(001) face of bare monoclinic WO₃, ordered monolayer of the amine C18H39N (R-NH2 → RNH2*, R = octadecyl), 1-molecule cell, 1.84 molecules/nm² / BEEF-vdW on rev-vdW-DF2 geometries (remark: not checked against measurements) / reaction energy per molecule (from the uncoated surface and the gas, negative if favourable) -2.17 eV
cubic indium(III) phosphide (space group F4̄3m), fluorine atom occupying a phosphorus lattice site (F_P), q = 0, F displaced into an interstitial–vacancy-like geometry, n_def = 1 × 10²⁰ cm⁻³, T = 300 K, BTE-RTA / PBEsol (partly with r2SCAN force constants) + T-matrix and Boltzmann transport (remark: the same calculation in r2SCAN missed its lab check; rough, as an atom is too loosely held to be harmonic) / phonon frequency (below which 50% of the heat is carried) 0.71 THz / phonon mean free path (below which 50% of the heat is carried) 430 nm
geminal-silanol-terminated α-quartz SiO₂(0001) (9.7 OH nm⁻²), etch step (*O)SiF3 + MeOH(g) → *OH + SiF3(OCH3)(g) (MeOH breaking the last Si-O back bond; once the site has reacted with 1 HF), supercell cross-section 1.44 nm² / transition-state theory on HSE06-D3(BJ)//r2SCAN+rVV10 (remark: r2SCAN+rVV10 missed its lab check on barriers) / log10 of the rate of crossing the barrier in s⁻¹ (from the gas at 1 Torr, per free site, 25 °C) -10.3 / log10 of the rate of crossing the barrier in s⁻¹ (from the gas at 1 Torr, per free site, 250 °C) -5.7 / log10 of the rate of crossing the barrier in s⁻¹ (from the gas at 1 Torr, per free site, 600 °C) -3.0 / log10 of the rate constant of crossing the barrier in s⁻¹ (from the adsorbed state, 25 °C) -5.5 / log10 of the rate constant of crossing the barrier in s⁻¹ (from the adsorbed state, 250 °C) 2.7 / log10 of the rate constant of crossing the barrier in s⁻¹ (from the adsorbed state, 600 °C) 7.2
amorphous In-Ga-Zn oxide (In:Ga:Zn = 2:1:1), O atom (bonded to 3 In and 1 Zn at 2.00 to 2.32 Å), defect-free, quenched sample 6 / LAK on r2SCAN geometries (remark: such values missed their lab check; a learned potential made the glass) / quadrupole coupling C_Q of ¹⁷O -2.87 MHz
second transition state in the aqueous cleavage of the Si-N bond of Si(NH2)2F-NHSiH3 (a cluster model of silicon nitride) by HF with HCl, 3 further explicit waters, etchant at 1 mol/L, its parts already together, associative path; at this point: H transfer / B3LYP-D4/C-PCM / Si-N distance (bond to the leaving group) 1.801 Å / magnitude of the imaginary frequency 911 cm-1
O at the Mo/TaN coincidence phase boundary, (110) plane of Mo against the N-terminated (0001) plane of WC-type TaN, area per solute 1.05 nm², supercell with 15:14 surface cells, rotation angle 0.4°, in-plane strains in TaN of 1.4% and -0.7% / r2SCAN (remark: not checked against measurements; an idealized interface, with no sites tried inside the TaN) / segregation energy from an interstitial site in bulk Mo (negative if bound) (most stable site) -2.38 eV
gas-phase reaction Ni(CO)3(PMe3) → Ni(CO)2(PMe3) + CO / PBE0-D3(BJ) / Ni-C distance to the leaving ligand in the reactant 1.780 Å / total Wiberg-Mayer bond order to the leaving ligand 0.67 / relaxed force constant of the bond that breaks 255 N/m / Bader charge on the leaving ligand in the reactant -0.20 e / electronic dissociation energy to unrelaxed fragments 187 kJ/mol
ditantalum nitride (Ta₂N) (space group P3̄1m), diffusion of interstitial hydrogen, rate-limiting transition state for 3D diffusion, H with 4 Ta and 3 N neighbors / r2SCAN (remark: rough, from a coarse k-mesh) / relaxation volume 2.5 Å³